When CaRhAl in P6̄2m, no. 189 is calculated with r2SCAN+SOC, the average volume per atom is 19.0 A^3/atom.